Computed values

## gas-phase ion-pair formation e⁻ + MoCp2Me2 → MoCp2Me⁺ + CH3⁻ + e⁻
PBE0-D3(BJ)//ωB97X-D3(BJ) results
remark: not checked against measurements; a ground state's spin is unsure
thermochemical threshold Eth(0 K): 7.62 eV

## the gas-phase ion-pair formation e⁻ + RuOF2 → RuOF⁺ + F⁻ + e⁻
ωB97M-V//ωB97X-D3(BJ) results
remark: not checked against measurements
thermochemical threshold Eth(0 K): 9.92 eV

## the gas-phase dissociative electron attachment e⁻ + W(CF3)F5 → W(CF3)F4⁻ + F
ωB97M-V//ωB97X-D3(BJ) results
remark: not checked against measurements
thermochemical threshold Eth(0 K): 1.25 eV

## gas-phase ion-pair formation e⁻ + HNMe2 → CH2NHMe⁺ + H⁻ + e⁻, parent molecule: dimethylamine
B2GP-PLYP-D3(BJ)//ωB97X-D3(BJ) results
remark: not checked against measurements
thermochemical threshold Eth(0 K): 9.09 eV